Calculated properties

the Ba2CoN2(010) surface (C2/m) (film thickness 5.6 Å) was studied in HISS, where its net magnetic moment μ equals 0.60 μ_B/atom.

Within LDA, the triclinic copper tungstate(110) surface (film thickness 3.4 Å) (remark: not the ground state) is found to have a net magnetic moment μ of 0.00 μ_B/atom.

Within HSE06, Ir2Co2PbGeO12 (P31m) is found to have a net magnetic moment μ of 0.11 μ_B/atom.

Within r2SCAN, the FeCoPt(100) surface (I4mm) (film thickness 4.0 Å) is found to have a net magnetic moment μ of 1.83 μ_B/atom.